First-principles data

1. Si, substitutional platinum neighboring substitutional sulfur (Pt_Si–S_Si), charge 0, spin 1, about C3v symmetry, nucleus: S with 3 Si at 2.32 Å and 1 Pt at 2.42 Å, part of the defect, 2.42 Å from the atom with the most spin: r2SCAN on HSE06 geometries (remark: the ground state is unsure; sensitive to the k-mesh; rough, as it's sensitive to the k-mesh; the isotropic part lacks core polarization) A_iso(³³S) -4.30 MHz, dipolar part T of the ³³S hyperfine tensor (A∥ = A_iso + 2T) -0.64 MHz